DFT results

Q: What does optB88-vdW//rev-vdW-DF2 give for SiH3N(CH3)2(ads) → SiH2N(CH3)2(ads) + H(ads) on Si-terminated NiSi2(111), PF3-precovered at 1.7 nm⁻² (periodic surface cell of 1.15 square nanometres) (remark: the same calculation in rev-vdW-DF2 missed its lab check on clean surfaces' barriers; the barrier may be too high, as the path starts above the reactants' lowest state; the saddle has no imaginary mode on a rigid slab)?
A: The energy of the transition state less that on the clean surface, both relative to the gas is -0.17 eV.

Task: estimate the PBEsol ΔSCF on r2SCAN geometries result for Be on B's site next to a vacancy of N in BN [F-43m] (charge +2, atom: B with 3 N at 1.46 to 1.47 Å, 1.9 Å from the defect) (remark: such values missed their lab check, which had only other elements; less sure, as charge may have moved towards the hole).
Answer: core-level B 1s binding-energy shift (relative to the perfect crystal) 1.64 eV

Task: estimate the HSE06 result for Ag on Zn's site next to Mg on Zn's site in wurtzite ZnO [P63mc] (charge 0, spin 1/2, about C1 symmetry, nucleus: Ag with 4 O at 2.08 to 2.29 Å, part of the defect and with the most spin).
Answer: net spin on the atom (in its Voronoi cell) 0.449 electrons, net s spin on the atom (in its PAW sphere) -0.001 electrons, net p spin on the atom (in its PAW sphere) 0.003 electrons and net d spin on the atom (in its PAW sphere) 0.432 electrons

Task: estimate the HSE06 result for an arsenic atom occupying an oxygen lattice site (As_O) in corundum (Al2O3) (spin-polarized, total moment 0 μB at charge state +1 and 1 μB at charge state 0).
Answer: mass-weighted displacement ΔQ between the charge states (+1/0) 6.72 amu^½ Å and largest displacement of an atom between the charge states (+1/0) 0.69 Å